Simulation summary

Formula & Symmetry & Method & Bulk modulus B [GPa] \\
\hline
ThCr2GeC & No. 63 & PBEsol & 159 \\
Co3NiAlSi3 & No. 146 & r²SCAN & 221 \\